DFT results

* monoclinic NbMo<sub>3</sub>S<sub>3</sub>Se<sub>5</sub> (Cm), bismuth substituting for selenium (site 3 of 5), on 1 of 10 sublattice sites: mBEEF DOS near E<sub>F</sub> (about ±0.4 eV) 0.432 states/eV per atom
* monoclinic Co<sub>2</sub>Pt<sub>2</sub>Cu<sub>3</sub> intermetallic (C2/m), (001) surface plane, film 11.9 angstroms in thickness: r2SCAN total magnetic moment per atom 0.6 μB/atom
* tetragonal lanthanum cobalt palladium antimonide (LaCoPdSb<sub>2</sub>) (P4/nmm), (110) surface plane, film 6.8 angstroms in thickness: HSE12s (remark: doubtful: it includes the strain energy of another functional's geometry) surface energy σ 1.1 J/m²
* tetragonal La<sub>4</sub>YIn<sub>5</sub> intermetallic (P4/mmm), (110) surface plane, film 5.4 angstroms in thickness: PBEsol work function Φ 3.0 eV